Simulation summary

Nb2MoRh [P4/mmm], (100) surface, ending in half a plane of MoRh over 2 Nb by r2SCAN -> specific surface energy 2.7 J m-2